DFT results

[r²SCAN] tetragonal AlGaMgO4 (P4_122, No. 91): Raman shift of the strongest line = 440 cm^-1, area percentage of the strongest Raman peak = 27, Raman efficiency (strongest line) = 10 ×10⁻⁹ per cm per sr, Raman scattering efficiency integrated over the whole spectrum = 37 ×10⁻⁹ per cm per sr, average high-frequency dielectric constant ε∞ = 3.24
[r2SCAN + spin-orbit coupling] Sr2AgAuO4 (C2/m): intrinsic electrical conductivity divided by the relaxation time at 900 K = 0.00049 ×10¹⁸ per Ω m s
[r2SCAN + spin-orbit coupling] orthorhombic arsenic(V) sulfide (As2S5) (Fdd2, No. 43), hole transport: absolute Seebeck coefficient S(T = 600 K) at doping level N = 1e+18 cm⁻³ = 714 μV/K, absolute Seebeck coefficient S(T = 600 K) at doping level N = 1e+19 cm⁻³ = 516 μV/K, absolute Seebeck coefficient S(T = 600 K) at doping level N = 1e+20 cm⁻³ = 319 μV/K, absolute Seebeck coefficient S(T = 600 K) at doping level N = 1e+21 cm⁻³ = 136 μV/K
[r2SCAN + spin-orbit coupling] orthorhombic C4H14F5InN2 (Ibam, No. 72), mobile electrons: absolute Seebeck coefficient S(T = 300 K) at doping level N = 1e+18 cm⁻³ = -556 μV/K, absolute Seebeck coefficient S(T = 300 K) at doping level N = 1e+19 cm⁻³ = -359 μV/K, absolute Seebeck coefficient S(T = 300 K) at doping level N = 1e+20 cm⁻³ = -174 μV/K, absolute Seebeck coefficient S(T = 300 K) at doping level N = 1e+21 cm⁻³ = -45 μV/K